Computed values

elementary step CH3OH* → CH3O* + H* on Ir(211) precovered with 1.6 cyclopentadienyl groups per nm², surface cell area 1.82 nm²; harmonic transition-state theory on r²SCAN+rVV10//rev-vdW-DF2 (remark: the same calculation in rev-vdW-DF2 missed its lab check on clean surfaces' barriers); base-10 logarithm of the forward reaction rate constant in s⁻¹ at 200 °C 8.6; base-10 logarithm of the forward reaction rate constant in s⁻¹ at 300 °C 9.3; base-10 logarithm of the forward reaction rate constant in s⁻¹ at 400 °C 9.9; log₁₀(k_−1/s⁻¹), reverse step, per site with θ = 1 for each reacting adsorbate, T = 300 °C 1.2
the reaction Rh(acac)3* → Rh(CH3C(O)CHC(CH2)O)(acac)2* + H* on Rh(211) precovered with 5.6 Al per nm², 1.78 nm² cell, acac: acetylacetonate; harmonic transition-state theory on r²SCAN+rVV10//rev-vdW-DF2 (remark: the same calculation in rev-vdW-DF2 missed its lab check on clean surfaces' barriers; the slab's lower magnetic state isn't used; may be too fast, as any rise to the separated fragments isn't counted); base-10 logarithm of the forward reaction rate constant in s⁻¹ at 200 °C 10.0; base-10 logarithm of the forward reaction rate constant in s⁻¹ at 300 °C 10.5; base-10 logarithm of the forward reaction rate constant in s⁻¹ at 400 °C 10.8; log10 of the probability of reaction per surface impingement from the gas at 300 °C 0.0